amorphous In57Zn43 oxide; r2SCAN+rVV10 (remark: a learned potential made the glass; this method failed its lab check; its conductivities tend to be low); 600 K thermal conductivity by the Allen-Feldman (AF) method: 0.880 W/(m K)
non-crystalline Si52N23H18B7 (2.011 g/cm3); r2SCAN+rVV10 (remark: a learned potential made the glass; this method failed its lab check; its conductivities tend to be low); 600 K thermal conductivity by the Allen-Feldman (AF) method: 0.677 W/(m K)
amorphous Al61Nb39 oxide; r2SCAN+rVV10 (remark: a learned potential made the glass; this method failed its lab check; its conductivities tend to be low); 600 K thermal conductivity by the Allen-Feldman (AF) method: 1.26 W/(m K)
non-crystalline As27S73 (at.%); r2SCAN+rVV10 (remark: a learned potential made the glass; this method failed its lab check; its conductivities tend to be low); 100 K thermal conductivity by the Allen-Feldman (AF) method: 0.150 W/(m K); 150 K thermal conductivity by the Allen-Feldman (AF) method: 0.163 W/(m K); 200 K thermal conductivity by the Allen-Feldman (AF) method: 0.169 W/(m K); 250 K thermal conductivity by the Allen-Feldman (AF) method: 0.173 W/(m K); 400 K thermal conductivity by the Allen-Feldman (AF) method: 0.177 W/(m K); 500 K thermal conductivity by the Allen-Feldman (AF) method: 0.178 W/(m K)
non-crystalline (SiO2)0.443(HfO2)0.42(Al2O3)0.136; r2SCAN+rVV10 (remark: a learned potential made the glass; this method failed its lab check; its conductivities tend to be low); 600 K thermal conductivity by the Allen-Feldman (AF) method: 0.825 W/(m K)
non-crystalline (Al2O3)0.361(TiO2)0.639; r2SCAN+rVV10 (remark: a learned potential made the glass; this method failed its lab check; its conductivities tend to be low); 600 K thermal conductivity by the Allen-Feldman (AF) method: 1.60 W/(m K)
non-crystalline (HfO2)0.603(TiO2)0.254(Al2O3)0.058(SiO2)0.085; r2SCAN+rVV10 (remark: a learned potential made the glass; this method failed its lab check; its conductivities tend to be low); 600 K thermal conductivity by the Allen-Feldman (AF) method: 1.00 W/(m K)
non-crystalline (Al2O3)0.496(SiO2)0.374(Y2O3)0.13; r2SCAN+rVV10 (remark: a learned potential made the glass; this method failed its lab check; its conductivities tend to be low); 600 K thermal conductivity by the Allen-Feldman (AF) method: 1.25 W/(m K)
non-crystalline Hf0.95Al0.05O1.587N0.258; r2SCAN+rVV10 (remark: a learned potential made the glass; this method failed its lab check; its conductivities tend to be low); 100 K thermal conductivity by the Allen-Feldman (AF) method: 0.417 W/(m K); 150 K thermal conductivity by the Allen-Feldman (AF) method: 0.577 W/(m K); 200 K thermal conductivity by the Allen-Feldman (AF) method: 0.701 W/(m K); 250 K thermal conductivity by the Allen-Feldman (AF) method: 0.793 W/(m K); 400 K thermal conductivity by the Allen-Feldman (AF) method: 0.943 W/(m K); 500 K thermal conductivity by the Allen-Feldman (AF) method: 0.990 W/(m K)
non-crystalline (Al2O3)0.419(SiO2)0.529(P2O5)0.051; r2SCAN+rVV10 (remark: a learned potential made the glass; this method failed its lab check; its conductivities tend to be low); 600 K thermal conductivity by the Allen-Feldman (AF) method: 1.21 W/(m K)
non-crystalline C57H25Si18 (2.700 g/cm3); r2SCAN+rVV10 (remark: a learned potential made the glass; the glass is under strong stress; this method failed its lab check; its conductivities tend to be low); 600 K thermal conductivity by the Allen-Feldman (AF) method: 1.48 W/(m K)
non-crystalline Si0.88Zr0.12O0.878N0.748; r2SCAN+rVV10 (remark: a learned potential made the glass; this method failed its lab check; its conductivities tend to be low); 100 K thermal conductivity by the Allen-Feldman (AF) method: 0.435 W/(m K); 150 K thermal conductivity by the Allen-Feldman (AF) method: 0.657 W/(m K); 200 K thermal conductivity by the Allen-Feldman (AF) method: 0.822 W/(m K); 250 K thermal conductivity by the Allen-Feldman (AF) method: 0.947 W/(m K); 400 K thermal conductivity by the Allen-Feldman (AF) method: 1.17 W/(m K); 500 K thermal conductivity by the Allen-Feldman (AF) method: 1.25 W/(m K)
non-crystalline Sb27Te35Se38 (at.%); r2SCAN+rVV10 (remark: a learned potential made the glass; this method failed its lab check; its conductivities tend to be low); 100 K thermal conductivity by the Allen-Feldman (AF) method: 0.152 W/(m K); 150 K thermal conductivity by the Allen-Feldman (AF) method: 0.159 W/(m K); 200 K thermal conductivity by the Allen-Feldman (AF) method: 0.162 W/(m K); 250 K thermal conductivity by the Allen-Feldman (AF) method: 0.163 W/(m K); 400 K thermal conductivity by the Allen-Feldman (AF) method: 0.164 W/(m K); 500 K thermal conductivity by the Allen-Feldman (AF) method: 0.165 W/(m K)
non-crystalline Ge31Te16Se53 (at.%); r2SCAN+rVV10 (remark: a learned potential made the glass; this method failed its lab check; its conductivities tend to be low); 100 K thermal conductivity by the Allen-Feldman (AF) method: 0.133 W/(m K); 150 K thermal conductivity by the Allen-Feldman (AF) method: 0.142 W/(m K); 200 K thermal conductivity by the Allen-Feldman (AF) method: 0.146 W/(m K); 250 K thermal conductivity by the Allen-Feldman (AF) method: 0.148 W/(m K); 400 K thermal conductivity by the Allen-Feldman (AF) method: 0.150 W/(m K); 500 K thermal conductivity by the Allen-Feldman (AF) method: 0.151 W/(m K)
non-crystalline As38Sb23Te39 (at.%); r2SCAN+rVV10 (remark: a learned potential made the glass; this method failed its lab check; its conductivities tend to be low); 100 K thermal conductivity by the Allen-Feldman (AF) method: 0.132 W/(m K); 150 K thermal conductivity by the Allen-Feldman (AF) method: 0.137 W/(m K); 200 K thermal conductivity by the Allen-Feldman (AF) method: 0.139 W/(m K); 250 K thermal conductivity by the Allen-Feldman (AF) method: 0.140 W/(m K); 400 K thermal conductivity by the Allen-Feldman (AF) method: 0.141 W/(m K); 500 K thermal conductivity by the Allen-Feldman (AF) method: 0.141 W/(m K)
non-crystalline Zr0.61Hf0.39O0.8N0.8; r2SCAN+rVV10 (remark: a learned potential made the glass; this method failed its lab check; its conductivities tend to be low); 100 K thermal conductivity by the Allen-Feldman (AF) method: 0.434 W/(m K); 150 K thermal conductivity by the Allen-Feldman (AF) method: 0.601 W/(m K); 200 K thermal conductivity by the Allen-Feldman (AF) method: 0.725 W/(m K); 250 K thermal conductivity by the Allen-Feldman (AF) method: 0.814 W/(m K); 400 K thermal conductivity by the Allen-Feldman (AF) method: 0.955 W/(m K); 500 K thermal conductivity by the Allen-Feldman (AF) method: 0.999 W/(m K)
non-crystalline Ge50As14Te26Se10 (at.%); r2SCAN+rVV10 (remark: a learned potential made the glass; this method failed its lab check; its conductivities tend to be low); 100 K thermal conductivity by the Allen-Feldman (AF) method: 0.169 W/(m K); 150 K thermal conductivity by the Allen-Feldman (AF) method: 0.179 W/(m K); 200 K thermal conductivity by the Allen-Feldman (AF) method: 0.184 W/(m K); 250 K thermal conductivity by the Allen-Feldman (AF) method: 0.186 W/(m K); 400 K thermal conductivity by the Allen-Feldman (AF) method: 0.189 W/(m K); 500 K thermal conductivity by the Allen-Feldman (AF) method: 0.189 W/(m K)
non-crystalline B60H40 (1.435 g/cm3); r2SCAN+rVV10 (remark: a learned potential made the glass; this method failed its lab check; its conductivities tend to be low); 600 K thermal conductivity by the Allen-Feldman (AF) method: 0.572 W/(m K)
amorphous As21In17Se53Te9; r2SCAN+rVV10 (remark: a learned potential made the glass; this method failed its lab check; its conductivities tend to be low); 100 K thermal conductivity by the Allen-Feldman (AF) method: 0.148 W/(m K); 150 K thermal conductivity by the Allen-Feldman (AF) method: 0.157 W/(m K); 200 K thermal conductivity by the Allen-Feldman (AF) method: 0.161 W/(m K); 250 K thermal conductivity by the Allen-Feldman (AF) method: 0.162 W/(m K); 400 K thermal conductivity by the Allen-Feldman (AF) method: 0.165 W/(m K); 500 K thermal conductivity by the Allen-Feldman (AF) method: 0.165 W/(m K)
non-crystalline (TiO2)0.413(HfO2)0.328(ZrO2)0.201(Nb2O5)0.058; r2SCAN+rVV10 (remark: a learned potential made the glass; this method failed its lab check; its conductivities tend to be low); 100 K thermal conductivity by the Allen-Feldman (AF) method: 0.420 W/(m K); 150 K thermal conductivity by the Allen-Feldman (AF) method: 0.606 W/(m K); 200 K thermal conductivity by the Allen-Feldman (AF) method: 0.747 W/(m K); 250 K thermal conductivity by the Allen-Feldman (AF) method: 0.851 W/(m K); 400 K thermal conductivity by the Allen-Feldman (AF) method: 1.02 W/(m K); 500 K thermal conductivity by the Allen-Feldman (AF) method: 1.07 W/(m K)
non-crystalline As21Sb46Se33 (at.%); r2SCAN+rVV10 (remark: a learned potential made the glass; this method failed its lab check; its conductivities tend to be low); 600 K thermal conductivity by the Allen-Feldman (AF) method: 0.170 W/(m K)
non-crystalline Si0.68Al0.32O0.754N0.724; r2SCAN+rVV10 (remark: a learned potential made the glass; this method failed its lab check; its conductivities tend to be low); 100 K thermal conductivity by the Allen-Feldman (AF) method: 0.486 W/(m K); 150 K thermal conductivity by the Allen-Feldman (AF) method: 0.761 W/(m K); 200 K thermal conductivity by the Allen-Feldman (AF) method: 0.969 W/(m K); 250 K thermal conductivity by the Allen-Feldman (AF) method: 1.12 W/(m K); 400 K thermal conductivity by the Allen-Feldman (AF) method: 1.40 W/(m K); 500 K thermal conductivity by the Allen-Feldman (AF) method: 1.49 W/(m K)
non-crystalline Ge28As41Te24Se7 (at.%); r2SCAN+rVV10 (remark: a learned potential made the glass; this method failed its lab check; its conductivities tend to be low); 600 K thermal conductivity by the Allen-Feldman (AF) method: 0.168 W/(m K)
non-crystalline (Bi2O3)0.414(PbO)0.438(Al2O3)0.148; r2SCAN+rVV10 (remark: a learned potential made the glass; this method failed its lab check; its conductivities tend to be low); 100 K thermal conductivity by the Allen-Feldman (AF) method: 0.243 W/(m K); 150 K thermal conductivity by the Allen-Feldman (AF) method: 0.316 W/(m K); 200 K thermal conductivity by the Allen-Feldman (AF) method: 0.367 W/(m K); 250 K thermal conductivity by the Allen-Feldman (AF) method: 0.401 W/(m K); 400 K thermal conductivity by the Allen-Feldman (AF) method: 0.453 W/(m K); 500 K thermal conductivity by the Allen-Feldman (AF) method: 0.467 W/(m K)
non-crystalline Ge20Sb27Se53 (at.%); r2SCAN+rVV10 (remark: a learned potential made the glass; this method failed its lab check; its conductivities tend to be low); 600 K thermal conductivity by the Allen-Feldman (AF) method: 0.157 W/(m K)
a-Al₀.₄₆Zr₀.₃₈Hf₀.₁₆Ox; r2SCAN+rVV10 (remark: a learned potential made the glass; this method failed its lab check; its conductivities tend to be low); 600 K thermal conductivity by the Allen-Feldman (AF) method: 1.23 W/(m K)
non-crystalline Hf0.82Al0.18O1.535N0.25; r2SCAN+rVV10 (remark: a learned potential made the glass; this method failed its lab check; its conductivities tend to be low); 100 K thermal conductivity by the Allen-Feldman (AF) method: 0.381 W/(m K); 150 K thermal conductivity by the Allen-Feldman (AF) method: 0.532 W/(m K); 200 K thermal conductivity by the Allen-Feldman (AF) method: 0.651 W/(m K); 250 K thermal conductivity by the Allen-Feldman (AF) method: 0.741 W/(m K); 400 K thermal conductivity by the Allen-Feldman (AF) method: 0.892 W/(m K); 500 K thermal conductivity by the Allen-Feldman (AF) method: 0.940 W/(m K)
non-crystalline C70Si24H6 (2.014 g/cm3); r2SCAN+rVV10 (remark: a learned potential made the glass; this method failed its lab check; its conductivities tend to be low); 600 K thermal conductivity by the Allen-Feldman (AF) method: 1.15 W/(m K)
non-crystalline C51Si31H18 (2.512 g/cm3); r2SCAN+rVV10 (remark: a learned potential made the glass; this method failed its lab check; its conductivities tend to be low); 600 K thermal conductivity by the Allen-Feldman (AF) method: 1.30 W/(m K)
non-crystalline (Al2O3)0.65(Ta2O5)0.35; r2SCAN+rVV10 (remark: a learned potential made the glass; this method failed its lab check; its conductivities tend to be low); 100 K thermal conductivity by the Allen-Feldman (AF) method: 0.360 W/(m K); 150 K thermal conductivity by the Allen-Feldman (AF) method: 0.534 W/(m K); 200 K thermal conductivity by the Allen-Feldman (AF) method: 0.667 W/(m K); 250 K thermal conductivity by the Allen-Feldman (AF) method: 0.767 W/(m K); 400 K thermal conductivity by the Allen-Feldman (AF) method: 0.940 W/(m K); 500 K thermal conductivity by the Allen-Feldman (AF) method: 0.998 W/(m K)
non-crystalline (Ta2O5)0.262(ZrO2)0.462(Y2O3)0.154(Sc2O3)0.123; r2SCAN+rVV10 (remark: a learned potential made the glass; this method failed its lab check; its conductivities tend to be low); 600 K thermal conductivity by the Allen-Feldman (AF) method: 1.01 W/(m K)
non-crystalline B60Si40 (2.282 g/cm3); r2SCAN+rVV10 (remark: a learned potential made the glass; this method failed its lab check; its conductivities tend to be low); 100 K thermal conductivity by the Allen-Feldman (AF) method: 0.403 W/(m K); 150 K thermal conductivity by the Allen-Feldman (AF) method: 0.578 W/(m K); 200 K thermal conductivity by the Allen-Feldman (AF) method: 0.688 W/(m K); 250 K thermal conductivity by the Allen-Feldman (AF) method: 0.757 W/(m K); 400 K thermal conductivity by the Allen-Feldman (AF) method: 0.856 W/(m K); 500 K thermal conductivity by the Allen-Feldman (AF) method: 0.884 W/(m K)